DFT results

rev-vdW-DF2 gives BS (C2/m) a net magnetic moment μ of 0.00 μB per atom.

DFT (PBEsol) predicts that Nb2WRe5N12 (niobium tungsten rhenium nitride) (P321) has an enthalpy of formation of -0.42 eV atom⁻¹.

r²SCAN+rVV10 predicts that Ba5Sb4Te3 (I4/mmm) has a net magnetic moment μ of 0.00 μB per atom.

r²SCAN+rVV10 gives Pb2AcBr2F5 (P4/nmm) an enthalpy of formation of -2.94 eV atom⁻¹.

a learned potential, on slabs that it relaxed and DFT didn't predicts that argutite (GeO2) (face: (0 0 1)) has a mean surface energy γ of the equilibrium morphology (slabs relaxed by ML force field, not by DFT) of 1.63 J m-2, an area fraction of the dominant facet family in the Wulff shape (MLIP-relaxed slabs, no DFT relaxation) of 25 %, a flatness of the equilibrium crystal shape from slabs relaxed with a machine-learning potential rather than DFT of 1, a Wulff shape elongation (MLIP-relaxed slabs, no DFT relaxation) of 1.51, a Wulff particle sphericity Ψ (surface slabs relaxed by a machine-learning force field, not DFT) of 0.94 and a Wulff area fraction of {001} from slabs relaxed with a machine-learned potential and not with DFT of 0.00 %.

G0W0@r²SCAN (with r²SCAN's spin-orbit coupling added) predicts that Y3ZnPO3F2 (P4/nmm) has a smallest direct bandgap in single-shot GW (G₀W₀) with spin–orbit effects of 2.62 eV and a calculated direct QP gap minus fundamental QP gap (G_0W_0, SOC included) of 0.00 eV.

r2SCAN meta-GGA predicts that the (100) TlAgMg24Cd6O32 surface (Cm) has a γ_surf of 1.20 J m-2.

r²SCAN+rVV10 gives ordered CaTe0.5Se0.5 (P63/mmc) an incompressibility of 47 GPa.

r2SCAN meta-GGA predicts that triclinic CaGe2O5 has a shear modulus μ of 65 GPa and an elastic modulus of 167 GPa.

r²SCAN+rVV10 gives Ti3S4 (titanium sulfide) (P-3m1) a calculated bandgap energy of 0.00 eV.

r2SCAN meta-GGA predicts that Cu3Se2S (Cmcm) has an incompressibility of 77 GPa.

r²SCAN+rVV10 predicts that SrLaYScO5Cl (P4/nmm) has an average volume per atom of 15.5 Å^3/atom.

r2SCAN meta-GGA gives TlBiO3 (thallium bismuth oxide) (Pna21) an average volume per atom of 15.3 Å^3/atom.

r2SCAN meta-GGA gives Mg3Nb4O12F2 (C2/c) a density of 4.67 g/cm^3, a ΔE vs. competing phases of 8 meV atom⁻¹ and a cohesive energy of 6.28 eV atom⁻¹.

r2SCAN meta-GGA predicts that the (112) surface plane of ThHfO4 (thorium hafnium oxide) (I41/a) has a γ_surf of 1.13 J m-2.

r²SCAN+rVV10 gives ordered Hg0.25Zn0.75GaAsTe (Pm) a density of 5.97 g/cm^3, a ΔE vs. competing phases of 44 meV atom⁻¹ and a cohesive energy of 2.91 eV atom⁻¹.